Ta3Nb3S8 (Pm) by LDA (remark: doubtful: it includes the strain energy of another functional's geometry) → formation energy referenced to the P63/m phases of Nb3S4 and Ta3S4 -3.983 meV/atom